Calculations on calcium substituting for aluminum complexed with an aluminum-site vacancy in corundum (aluminium oxide) (charge -3, spin 1/2, about C1 symmetry, nucleus: Al with 6 O at 1.79 to 1.99 Å, 1.79 Å from the atom with the most spin) with PBEsol on HSE06 geometries yield a quadrupole coupling eQVzz/h of ²⁷Al of -7.55 MHz and a net spin on the atom (in its Voronoi cell) of -0.001 electrons.